DFT results

With r2SCAN+rVV10, we obtain for cesium barium neptunium selenide (Cs3Ba2NpSe6) [C2/m] an electron density of states mass of 5.2 m_e, an effective density of conduction states at 300 K of 3e+20 per cm³, a distance to the next conduction band of its spin of 0.00 eV, a hole mass of 6.8 m_e, a hole density of states mass of 7.4 m_e and an effective density of valence states at 300 K of 5.1e+20 per cm³.
Calculations on Li2Np2VS6 [C2/m] with DFT (r2SCAN) yield an electron density of states mass of 9.7 m_e, an effective density of conduction states at 300 K of 7.5e+20 per cm³, a distance to the next conduction band of its spin of 0.00 eV, a distance to the conduction bottom of the other spin of 0.89 eV, a hole mass of 5.4 m_e and a hole density of states mass of 3.2 m_e.
Calculations on lithium uranium plutonium fluoride (Li2UPuF8) [I-4] with r2SCAN+U yield an electron density of states mass of 30 m_e, an effective density of conduction states at 300 K of 4.2e+21 per cm³, a distance to the next conduction band of its spin of 0.19 eV, a hole density of states mass of 34 m_e, an effective density of valence states at 300 K of 5e+21 per cm³ and a distance to the next valence band of its spin of 0.04 eV.
With DFT (r2SCAN), we obtain for lithium manganese uranium selenide (Li3Mn2USe6) [C2/m] an electron density of states mass of 2.7 m_e, an effective density of conduction states at 300 K of 1.1e+20 per cm³, a distance to the next conduction band of its spin of 0.15 eV, a distance to the conduction bottom of the other spin of 0.64 eV, a hole mass of 0.70 m_e and a hole density of states mass of 1.1 m_e.
Calculations on Na2CaNpBr8 [P2/m] with r2SCAN+rVV10 yield an electron density of states mass of 6.9 m_e, an effective density of conduction states at 300 K of 4.5e+20 per cm³, a distance to the next conduction band of its spin of 0.00 eV, a distance to the conduction bottom of the other spin of 0.84 eV, a hole mass of 6.0 m_e and a hole density of states mass of 3.3 m_e.
With r2SCAN+rVV10, we obtain for BaAgAuGeS4 [C2] an electron density of states mass of 0.66 m_e, an effective density of conduction states at 300 K of 1.3e+19 per cm³, a distance to the next conduction band of 1.41 eV, a hole mass of 0.45 m_e, a hole density of states mass of 0.46 m_e and an effective density of valence states at 300 K of 7.8e+18 per cm³.
With r2SCAN+rVV10, we obtain for potassium gold thorium selenide (KAuThSe3) [Cmcm] an electron density of states mass of 0.33 m_e, an effective density of conduction states at 300 K of 4.9e+18 per cm³, a distance to the next conduction band of 0.31 eV, a hole mass of 0.85 m_e, a hole density of states mass of 1.7 m_e and an effective density of valence states at 300 K of 5.4e+19 per cm³.
With DFT (r2SCAN), we obtain for chalcopyrite ZnSiP2 [I-42d] an electron density of states mass of 0.51 m_e, an effective density of conduction states at 300 K of 9.2e+18 per cm³, a distance to the next conduction band of 0.24 eV, a hole mass of 0.46 m_e, a hole density of states mass of 0.52 m_e and an effective density of valence states at 300 K of 9.3e+18 per cm³. Measurements on ZnSiP2 (I-42d) find a hole mass of 0.4 m_e (300 K, Hall effect).
With DFT (r2SCAN), we obtain for CsRbCO3 [C2/c] an electron density of states mass of 0.51 m_e, an effective density of conduction states at 300 K of 9.1e+18 per cm³, a distance to the next conduction band of 1.32 eV, a hole mass of 15 m_e, a hole density of states mass of 13 m_e and an effective density of valence states at 300 K of 1.2e+21 per cm³.
Calculations on rubidium mercury telluride (Rb2Hg3Te2) [C2/m] with r2SCAN+rVV10 yield an electron density of states mass of 0.31 m_e, an effective density of conduction states at 300 K of 4.3e+18 per cm³, a distance to the next conduction band of 1.28 eV, a hole mass of 1.4 m_e, a hole density of states mass of 3.0 m_e and an effective density of valence states at 300 K of 1.3e+20 per cm³.
With r2SCAN+rVV10, we obtain for MgSb2Te4 [C2/m] an electron density of states mass of 0.19 m_e, an effective density of conduction states at 300 K of 2e+18 per cm³, a distance to the next conduction band of 0.36 eV, a hole mass of 0.40 m_e, a hole density of states mass of 1.3 m_e and an effective density of valence states at 300 K of 3.8e+19 per cm³.
With r2SCAN+rVV10, we obtain for thallium samarium yttrium sulfide (Tl4SmY3S8) [R-3m] an electron density of states mass of 1.1 m_e, an effective density of conduction states at 300 K of 2.8e+19 per cm³, a distance to the next conduction band of 0.05 eV, a hole mass of 0.36 m_e, a hole density of states mass of 0.40 m_e and an effective density of valence states at 300 K of 6.3e+18 per cm³.
With DFT (r2SCAN), we obtain for Sr4Nb2O9 [P63/m] an electron density of states mass of 2.7 m_e, an effective density of conduction states at 300 K of 1.1e+20 per cm³, a distance to the next conduction band of 0.00 eV, a hole mass of 5.3 m_e, a hole density of states mass of 11 m_e and an effective density of valence states at 300 K of 9e+20 per cm³.
With r2SCAN+rVV10, we obtain for C10H10F2O6 [P-1] an electron density of states mass of 13 m_e, an effective density of conduction states at 300 K of 1.1e+21 per cm³, a distance to the next conduction band of 0.00 eV, a hole mass of 7.5 m_e, a hole density of states mass of 7.7 m_e and an effective density of valence states at 300 K of 5.3e+20 per cm³.
Calculations on platinum selenide (PtSe2) [R-3m] with r2SCAN+rVV10 yield an electron density of states mass of 1.6 m_e, an effective density of conduction states at 300 K of 5e+19 per cm³, a distance to the next conduction band of 1.44 eV, a hole mass of 0.99 m_e, a hole density of states mass of 2.8 m_e and an effective density of valence states at 300 K of 1.2e+20 per cm³.
Calculations on thallium iron protactinium oxide (TlFePaO5) [P-1] with r2SCAN+U yield an electron density of states mass of 2.1 m_e, an effective density of conduction states at 300 K of 7.8e+19 per cm³, a distance to the next conduction band of its spin of 1.92 eV, a hole mass of 5.9 m_e, a hole density of states mass of 9.4 m_e and an effective density of valence states at 300 K of 7.3e+20 per cm³.
Calculations on BiTiNbO6 [P-31c] with DFT (r2SCAN) yield an electron density of states mass of 2.7 m_e, an effective density of conduction states at 300 K of 1.1e+20 per cm³, a distance to the next conduction band of 0.01 eV, a hole mass of 0.57 m_e, a hole density of states mass of 0.56 m_e and an effective density of valence states at 300 K of 1.1e+19 per cm³.
Calculations on SrCa2TeO6 [R-3] with DFT (r2SCAN) yield an electron density of states mass of 0.51 m_e, an effective density of conduction states at 300 K of 9e+18 per cm³, a distance to the next conduction band of 1.44 eV, a hole mass of 3.5 m_e, a hole density of states mass of 7.6 m_e and an effective density of valence states at 300 K of 5.3e+20 per cm³.
Calculations on TlSb4F13 [I-4] with DFT (r2SCAN) yield an electron density of states mass of 1.5 m_e, an effective density of conduction states at 300 K of 4.5e+19 per cm³, a distance to the next conduction band of 0.38 eV, a hole mass of 6.2 m_e, a hole density of states mass of 6.4 m_e and an effective density of valence states at 300 K of 4.1e+20 per cm³.
With r2SCAN+U, we obtain for Pb4MnSb3O13 [Cm] an electron density of states mass of 0.31 m_e, an effective density of conduction states at 300 K of 4.4e+18 per cm³, a distance to the next conduction band of its spin of 0.32 eV, a hole mass of 4.9 m_e, a hole density of states mass of 4.9 m_e and an effective density of valence states at 300 K of 2.7e+20 per cm³.
With r2SCAN+rVV10, we obtain for Rb2Pb2Te2S [C2/m] an electron density of states mass of 1.1 m_e, an effective density of conduction states at 300 K of 2.9e+19 per cm³, a distance to the next conduction band of 0.21 eV, a hole mass of 0.60 m_e, a hole density of states mass of 1.4 m_e and an effective density of valence states at 300 K of 4.3e+19 per cm³.
With r2SCAN+rVV10, we obtain for CsRbSiOSeS [C2/m] an electron density of states mass of 0.39 m_e, an effective density of conduction states at 300 K of 6e+18 per cm³, a distance to the next conduction band of 1.06 eV, a hole mass of 7.5 m_e, a hole density of states mass of 12 m_e and an effective density of valence states at 300 K of 1e+21 per cm³.
With DFT (r2SCAN), we obtain for LiLu(CN2)2 [Pbcn] an electron density of states mass of 2.6 m_e, an effective density of conduction states at 300 K of 1e+20 per cm³, a distance to the next conduction band of 0.00 eV, a hole mass of 1.3 m_e, a hole density of states mass of 1.7 m_e and an effective density of valence states at 300 K of 5.7e+19 per cm³.
Calculations on Rb2FeO4 [Pnma] with r2SCAN+U yield an electron density of states mass of 11 m_e, an effective density of conduction states at 300 K of 9.2e+20 per cm³, a distance to the next conduction band of its spin of 0.00 eV, a hole mass of 18 m_e, a hole density of states mass of 18 m_e and an effective density of valence states at 300 K of 2e+21 per cm³.
With DFT (r2SCAN), we obtain for Zn3MnS4 [P-43m] an electron density of states mass of 0.27 m_e, an effective density of conduction states at 300 K of 3.5e+18 per cm³, a distance to the next conduction band of its spin of 0.15 eV, a hole mass of 0.88 m_e, a hole density of states mass of 3.3 m_e and an effective density of valence states at 300 K of 1.5e+20 per cm³.
Calculations on Na2B2S7 [C2/c] with DFT (r2SCAN) yield an electron density of states mass of 2.4 m_e, an effective density of conduction states at 300 K of 9.2e+19 per cm³, a distance to the next conduction band of 0.17 eV, a hole mass of 2.2 m_e, a hole density of states mass of 2.2 m_e and an effective density of valence states at 300 K of 8.4e+19 per cm³.
With DFT (r2SCAN), we obtain for PbZr(PO4)2 [C2/m] an electron density of states mass of 3.4 m_e, an effective density of conduction states at 300 K of 1.6e+20 per cm³, a distance to the next conduction band of 0.29 eV, a hole mass of 2.9 m_e, a hole density of states mass of 5.2 m_e and an effective density of valence states at 300 K of 3e+20 per cm³.
Calculations on silver plutonium chloride (AgPuCl6) [R-3] with r2SCAN+rVV10 yield an electron density of states mass of 7.3 m_e, an effective density of conduction states at 300 K of 5e+20 per cm³, a distance to the next conduction band of its spin of 0.03 eV, a distance to the conduction bottom of the other spin of 0.74 eV, a hole mass of 3.3 m_e and a hole density of states mass of 4.0 m_e.
With r2SCAN+U, we obtain for lead iron oxide (PbFeO4) [P2/c] an electron density of states mass of 1.9 m_e, an effective density of conduction states at 300 K of 6.5e+19 per cm³, a distance to the next conduction band of its spin of 0.46 eV, a hole mass of 4.3 m_e, a hole density of states mass of 7.0 m_e and an effective density of valence states at 300 K of 4.6e+20 per cm³.
With r2SCAN+rVV10, we obtain for Fr2VSe2S [C2/m] an electron density of states mass of 6.6 m_e, an effective density of conduction states at 300 K of 4.3e+20 per cm³, a distance to the next conduction band of 0.29 eV, a hole mass of 6.4 m_e, a hole density of states mass of 8.7 m_e and an effective density of valence states at 300 K of 6.5e+20 per cm³.
With r2SCAN+U, we obtain for TiGeVO6 [P42nm] an electron density of states mass of 20 m_e, an effective density of conduction states at 300 K of 2.2e+21 per cm³, a distance to the next conduction band of its spin of 0.10 eV, a hole mass of 7.1 m_e, a hole density of states mass of 12 m_e and an effective density of valence states at 300 K of 1e+21 per cm³.
Calculations on MgMnF4 [C2/c] with r2SCAN+U yield an electron density of states mass of 0.56 m_e, an effective density of conduction states at 300 K of 1e+19 per cm³, a distance to the next conduction band of its spin of 1.03 eV, a hole mass of 15 m_e, a hole density of states mass of 15 m_e and an effective density of valence states at 300 K of 1.4e+21 per cm³.